Calculated properties

O monovacancy near the interface of Al2O3-capped, As-terminated In0.5Ga0.5As(001), 1.3 Å into the amorphous Al2O3 from interface 2, the lower As-terminated (001) face of In0.5Ga0.5As against Al2O3, at a site bonded to 3 Al by DFT-HSE06 (remark: one site in one model; one charge is only metastable; includes a wider rearrangement of the stack; not converged with the cell's size; a lower structure may be missing; this method missed its lab check; includes rebonding) → position of the vertical +1 → +2 level above the top of the valence band of In0.5Ga0.5As -0.10 eV, E(q = +2, geometry of q = +1) − E(q = +2, relaxed geometry) 1.24 eV, total mass-weighted displacement, +2/+1 16.8 amu^½ Å